According to EAM (force field), orthorhombic Cu<sub>2</sub>Ni<sub>3</sub>Co (Pmn2<sub>1</sub>) has a bulk modulus of 147 GPa.